1. Ag₂AuSbTe₄ (I4̄2m): PBEsol mean atomic volume 31.8 Å³ per atom
2. AuPd₂In (P4/mmm): PET-OMAD-S (machine-learned potential) (remark: without LO-TO splitting) highest Γ-point phonon frequency 185 cm⁻¹
3. Au₂SiS₃ (Cmc2₁): SCAN+rVV10 electron band mass 0.39 m_e
4. sodium azide (R3̄m): LDA theoretical bandgap energy 3.85 eV